ordered Ta0.5Nb0.5Se4 (space group P422, No. 89) was studied in DFT (PBEsol), where its density of electronic states g(E) within roughly 0.2 eV on either side of the Fermi level equals 0.242 states/eV per atom.
Within rev-vdW-DF2, a neutral Mo vacancy (site 2 of 3) in ordered W0.25Mo0.75Te2 (space group Pmm2, No. 25) (pure-element reservoirs, 24-atom supercell) (remark: doubtful) is found to have a formation energy E_f of 3.04 eV.
Within PBEsol+D3(BJ), the (001) surface of alpha-Sn (space group Fd-3m) (10.0 Å film, hydrogen-capped) (remark: doubtful: it includes the strain energy of another functional's geometry) is found to have a surface energy referenced to the bulk and molecular H2 of 0.723 J/m2.
Within DFT (r2SCAN), the (111) surface plane of antifluorite diiridium phosphide (16.1 Å thick) is found to have an E_vac − E_F of 5.05 eV.
A neutral Ge vacancy (site 4 of 13) in Ge13Si (space group R3m, No. 160) (Ge-rich limit, 42-atom supercell) was studied in DFT (PBEsol) (remark: doubtful), where its formation energy E_f equals 2.19 eV.
Within SevenNet-l3i5 (machine-learned potential), SnCeO4 (space group I41/amd, No. 141) is found to have a V/N of 15.5 Å^3/atom.
Within HSE06@PBE, Al2Ga5InAs8 (space group Pm, No. 6) is found to have a theoretical band-gap energy of 1.31 eV.
ordered Cd0.5Hg0.5Cl2 (space group C2/m, No. 12) was studied in PBE+D3, where its reciprocal of the direction-averaged inverse hole effective mass equals 1.274 m_0.
Within DFT (PBEsol), the (100) surface plane of ScCsF4 (space group I-4m2, No. 119) (16.2 Å thick) is found to have an E_vac − E_CBM of 2.41 eV.
A neutral Sn vacancy in Zr2CSn MAX phase (space group P63/mmc) (32-atom cell) was studied in DFT (PBE), where its density of electronic states g(E) within roughly 0.4 eV on either side of the Fermi level equals 0.457 states/eV per atom.
ordered Ge0.5Si0.5O2 (space group C2, No. 5) was studied in DFT (PBEsol), where its V/N equals 15.8 Å^3/atom.
A sheet of 2H-SnS2 (space group P-3m1) (5 layers) was studied in PBE0@PBE, where its ionization potential equals 7.56 eV. In experiments on SnS2 (P-3m1), the ionisation energy is 6.54 eV.
The (100) surface plane of indium(III) oxide (In2O3) (space group C2/m, No. 12) (5.8 Å thick) was studied in DFT (PBEsol), where its ionization potential equals 6.39 eV. As measured, In2O3 (Ia-3) has an ionisation energy of 8.15 eV.
A 2D slab of ordered InSe0.5S0.5 was studied in hybrid DFT (HSE06), where its theoretical band-gap energy equals 2.40 eV.
Within LAK, Hf3SiO8 (space group Immm) (remark: doubtful: it includes the strain energy of another functional's geometry) is found to have a formation enthalpy of -3.55 eV atom⁻¹.
Within PBE+D3(BJ), As replacing Te (site 1 of 4) in ordered In0.25Ga0.75Te (space group P3m1, No. 156) (x_As = 25%) (remark: doubtful) is found to have a total spin magnetic moment of the cell of 0.097 μB and a largest local spin magnetic moment μ_spin of 0.024 μB.